Calculated properties

La3HfSb5 (P63/mcm), Sb 3d core level, reference: antimony, in space group 166 by r2SCAN meta-GGA → Fermi-referenced E_B 527.21 eV, XPS binding energy shift -0.99 eV, core-level binding energy shift due to initial-state effects -1.09 eV, final-state contribution to the core-level shift 0.10 eV
Mo2Sr3N6 (No. 44) by r2SCAN meta-GGA (remark: signs depend on the cell's orientation) → 51 component of the linear electro-optic tensor r 7.65 pm/V, 13 component of the linear electro-optic tensor r 3.72 pm/V, 33 component of the linear electro-optic tensor r 1.51 pm/V, 23 component of the linear electro-optic tensor r 0.73 pm/V, 42 component of the linear electro-optic tensor r 0.69 pm/V
GeB3 (No. 74) by r2SCAN + SOC → intrinsic S_aa(900 K) -234 μV K⁻¹, b-axis Seebeck coefficient α_b (undoped, T = 900 K) -860 μV K⁻¹, thermopower S (undoped, c direction, 900 K) -82 μV K⁻¹
Li2ZrTeO6 (R3), at 600 K by r2SCAN meta-GGA → κ_lat 3.7 W/(m K), lattice thermal conductivity without isotope scattering 3.7 W/(m K), phonon thermal conductivity κ_ph in grains of size 100 nm 3.1 W/(m K), lattice thermal diffusivity α_L 1.0 mm²/s, C_V per unit volume 3.55 MJ/(m³ K), heat-capacity-weighted anharmonic phonon linewidth as a percentage of frequency 5.2
BeCu2GeTe4 (No. 82) by r2SCAN+rVV10 → average vibrational frequency of the copper atoms 134 cm^-1, average vibrational frequency of the beryllium atoms 427 cm^-1, average vibrational frequency of the germanium atoms 179 cm^-1, average vibrational frequency of the tellurium atoms 119 cm^-1
Sr4OCl6 (No. 186) by r2SCAN+rVV10 → convex hull distance ΔE_hull 0.0 meV atom⁻¹, cohesive energy (E_coh) 4.68 eV per atom, ρ 3.48 g/cc; vs observed: density 3.47 g/cm³ (hexagonal, X-ray density)
BaSr2S3 (P-3m1) by r2SCAN+rVV10 → mean on-site force constant Φ_ii of Ba 83 N/m, mean on-site force constant Φ_ii of Sr 81 N/m, mean on-site force constant Φ_ii of S 74 N/m
Ag2SnTeS2 (Cmc21) by r2SCAN+rVV10 and r2SCAN → maximum e_33 over all directions 0.24 C m⁻², highest longitudinal piezoelectric charge constant d 9.0 pC/N, maximum shear piezoelectric response d_shear 17.0 pC/N, magnitude of the hydrostatic piezoelectric coefficient d_h 2.8 pC/N, effective g_33 along the optimum direction 74.6 mV m/N, largest squared thickness coupling factor 0.6 %